DFT results

crystal  symmetry  functional  result
BrClCsH  Ima2, #46  r2SCAN+rVV10  rms displacement along one axis at 0 K (Cs) 0.055 Å; rms displacement along one axis at 0 K (H) 0.154 Å; rms displacement along one axis at 0 K (Br) 0.063 Å; rms displacement along one axis at 0 K (Cl) 0.077 Å
CuIP4Se4  Cmce, #64  r2SCAN+rVV10  rms displacement along one axis at 0 K (Cu) 0.051 Å; rms displacement along one axis at 0 K (P) 0.053 Å; rms displacement along one axis at 0 K (Se) 0.051 Å; rms displacement along one axis at 0 K (I) 0.048 Å
CuCo4GaSe8  F-43m  r²SCAN  rms displacement along one axis at 0 K (Cu) 0.047 Å; rms displacement along one axis at 0 K (Co) 0.037 Å; rms displacement along one axis at 0 K (Ga) 0.041 Å; rms displacement along one axis at 0 K (Se) 0.037 Å
Cu3Sb4Sm3  I-43d, #220  r²SCAN  rms displacement along one axis at 0 K (Sm) 0.036 Å; rms displacement along one axis at 0 K (Cu) 0.045 Å; rms displacement along one axis at 0 K (Sb) 0.035 Å
barium zinc pyrovanadate  P21/c, #14  r²SCAN  rms displacement along one axis at 0 K (Ba) 0.042 Å; rms displacement along one axis at 0 K (Zn) 0.047 Å; rms displacement along one axis at 0 K (V) 0.042 Å; rms displacement along one axis at 0 K (O) 0.065 Å
AsMgMnO6  P-31c, #163  r2SCAN+U  rms displacement along one axis at 0 K (Mg) 0.053 Å; rms displacement along one axis at 0 K (Mn) 0.036 Å; rms displacement along one axis at 0 K (As) 0.035 Å; rms displacement along one axis at 0 K (O) 0.053 Å
3R-NbSe2  R3m  r2SCAN+rVV10  rms displacement along one axis at 0 K (Nb) 0.035 Å; rms displacement along one axis at 0 K (Se) 0.039 Å
CoMgO4Sn  Imma, #74  r2SCAN+U  rms displacement along one axis at 0 K (Mg) 0.049 Å; rms displacement along one axis at 0 K (Co) 0.040 Å; rms displacement along one axis at 0 K (Sn) 0.030 Å; rms displacement along one axis at 0 K (O) 0.053 Å